First-principles data

Q: What does r²SCAN+rVV10 give for AgBr6I2Li (P-1, no. 2)?
A: The energy above hull is 56 meV/atom, the cohesive energy is 2.07 eV/atom, the density is 4.57 g/cm³ and the formation energy with spin-orbit coupling is -0.418 eV/atom.

Q: What does r²SCAN+U give for Mg2Mn3O7 (P-1, no. 2)?
A: The volume is 11 Å³/atom.

Q: What does DFT-r2SCAN give for NbRhTa2 (P4_2/mmc, no. 131)?
A: The plasma frequency is 3.79 eV, the rms Fermi velocity is 4.69 ×10⁵ m/s, the resistivity times mean free path is 16.7 ×10⁻¹⁶ Ω m², the lowest plasma frequency is 3.70 eV, the highest plasma frequency is 3.83 eV and the resistivity times mean free path along best axis is 15.9 ×10⁻¹⁶ Ω m².

Task: estimate the DFT-r2SCAN result for Ti6IrN4 (Cmcm).
Answer: mean Bader charge (Ti) 1.61 e, mean Bader charge (Ir) -2.27 e and mean Bader charge (N) -1.85 e